{"formula": "zirconium nitride", "sg": "P6₃/mmc", "xc": "PET-OMat-S (machine-learned potential)", "shear modulus (Hill average) [GPa]": 138.9, "Young's modulus (Hill average) [GPa]": 346.9, "elastic constant C11 [GPa]": 439.8, "elastic constant C12 [GPa]": 135.7, "elastic constant C13 [GPa]": 113.7, "elastic constant C33 [GPa]": 468.1, "experiment": "ZrN (fcc, Fm-3m): Young's modulus 510 GPa; ZrN (rock salt, Fm-3m): shear modulus 153 GPa (average shear modulus)"}
{"formula": "MoTiCrN₃", "sg": "P3m1", "xc": "PET-OMat-S (machine-learned potential)", "shear modulus (Hill average) [GPa]": 89.99, "Young's modulus (Hill average) [GPa]": 241.4, "elastic constant C11 [GPa]": 386.4, "elastic constant C12 [GPa]": 155.3, "elastic constant C13 [GPa]": 212.1, "elastic constant C33 [GPa]": 349.4}
{"formula": "Ni₃CoTa₄Si₄", "sg": "Pm", "xc": "MACE-MPA-0 (machine-learned potential)", "shear modulus (Hill average) [GPa]": 115.7, "Young's modulus (Hill average) [GPa]": 300.1, "Poisson's ratio (Hill average)": 0.297, "longitudinal speed of sound in a polycrystal [km/s]": 6.005, "transverse speed of sound in a polycrystal [km/s]": 3.224, "elastic Debye temperature [K]": 452.1}
{"formula": "niobium carbide", "sg": "P6̄m2", "case": "with the lattice vectors of NbN", "xc": "PET-OMAD-S (machine-learned potential)", "shear modulus (Hill average) [GPa]": 132.8, "Young's modulus (Hill average) [GPa]": 351.9, "elastic constant C11 [GPa]": 515.1, "elastic constant C12 [GPa]": 224.7, "elastic constant C13 [GPa]": 214.9, "elastic constant C33 [GPa]": 705.4, "experiment": "unstrained NbC (Fm-3m): shear modulus 182 GPa, Young's modulus 580 GPa"}
{"formula": "BaCd2P2", "sg": "P-3m1", "xc": "PET-OMAD-S (machine-learned potential)", "shear modulus (Hill average) [GPa]": 32.12, "Young's modulus (Hill average) [GPa]": 80.54, "elastic constant C11 [GPa]": 104.3, "elastic constant C12 [GPa]": 31.54, "elastic constant C13 [GPa]": 33.34, "elastic constant C33 [GPa]": 86.89}
{"formula": "Ti₂PbBaO₆", "sg": "Fm3̄m", "xc": "DFT (PBE)", "shear modulus (Hill average) [GPa]": 98.41, "Young's modulus (Hill average) [GPa]": 246.8, "elastic constant C11 [GPa]": 278.9, "elastic constant C12 [GPa]": 111.1, "elastic constant C44 [GPa]": 109.5}
{"formula": "niobium digermanide", "sg": "Fddd", "xc": "MACE-MPA-0 (machine-learned potential)", "shear modulus (Hill average) [GPa]": 111.1, "Young's modulus (Hill average) [GPa]": 276.6, "Poisson's ratio (Hill average)": 0.245, "longitudinal speed of sound in a polycrystal [km/s]": 6.394, "transverse speed of sound in a polycrystal [km/s]": 3.717, "elastic Debye temperature [K]": 483.4}
{"formula": "CdZnAsI", "sg": "R3m", "xc": "PET-MAD-S 1.6+D3(BJ) (machine-learned potential)", "shear modulus (Hill average) [GPa]": 11.64, "Young's modulus (Hill average) [GPa]": 31.16, "elastic constant C11 [GPa]": 68.37, "elastic constant C12 [GPa]": 38.92, "elastic constant C13 [GPa]": 11.56, "elastic constant C33 [GPa]": 45.14}